Calculated properties

## ZnSnN₂ (R3m), under 3 GPa
r2SCAN results
calculated bandgap: 0.0 eV